Calculated properties

zinc-blende GeSi (F-43m, #216), Fe substitutional on Ge (Fe_Ge), ordered model, neutral by DFT (PBEsol) (remark: from a small supercell, whose images affect the defect strongly) -> iron–silicon distance for the 4 closest silicon neighbors 2.23 Å, Fe–Si stretching force constant for the 4 nearest Si neighbors 8.7 eV/Å²
4H-SiC, Fe substitutional on C (Fe_C), 4H polytype, quasi-cubic (k) C site, charge +2, 2 unpaired electrons, Fe relaxed off the site by DFT (r2SCAN) -> Fe–Si distance for the 2 nearest Si atoms among the neighbors of Fe and of its initial site 2.15 Å, Fe–Si stretching force constant for the 2 nearest Si atoms among the neighbors of Fe and of its initial site 12.8 eV/Å², Fe–Si distance for the 3rd nearest Si atom among the neighbors of Fe and of its initial site 2.16 Å, Fe–Si bond-stretching force constant (3rd closest Si atom among the neighbours of Fe and of its original site) 11.9 eV/Å², distance r(Fe–C) to the nearest C (counting atoms neighbouring Fe or its initial position) 2.29 Å, stretching constant k(Fe–C) for the nearest C among atoms neighboring Fe or its starting site 2.3 eV/Å²
diamond cubic Si (Fd-3m, #227), interstitial Fe atom (Fe_i), charge +1, 3 unpaired electrons by hybrid DFT (HSE06) (remark: its small supercell probably lowers the symmetry; rough, as its electronic state depends on the k-points) -> shortest Fe–Si interatomic distance 2.38 Å, spring constant for stretching between iron and the closest silicon atom 4.4 eV/Å², Fe–Si distance (2nd to 3rd nearest Si atoms) 2.43 Å, radial force constant k_r between Fe and each of the 2nd to 3rd closest neighbouring Si atoms 3.6 eV/Å², distance between Fe and its 4th closest Si neighbour 2.50 Å, bond-stretching force constant k between Fe and its 4th closest Si atom 3.6 eV/Å²